DFT results

Formula & Symmetry & Functional & Remark & Enthalpy of mixing ΔH$_{mix}$ from the Pm$\bar{3}$m end members TiAl$_{3}$ and NbAl$_{3}$ [meV/atom] \\
\hline
TiNb$_{3}$Al$_{12}$ & Im$\bar{3}$m & SCAN & doubtful: it includes the strain energy of another functional's geometry & -0.846 \\
Ti3NbAl12 & Im-3m & vdW-DF & doubtful: it includes the strain energy of another functional's geometry & -0.997 \\